DFT results

According to r²SCAN+D3(BJ)-ATM, MgCaBa [I4mm] (+2% equibiaxial strain in (110), other strain components zero) has a density of states within about 0.2 eV of the Fermi level of 1.063 states/eV per atom, a mean Fermi velocity of 3.352 10⁵ m/s, an energy relative to the unstrained cell of 4.472 meV/atom and a mean in-plane stress, positive in tension of 0.802 GPa.
At the HSE06+D3(BJ) level, BiSbSe2Te [P21/m] (at 2 GPa) shows a lowest optical phonon at the zone centre (negative if imaginary) of 43.08 cm⁻¹.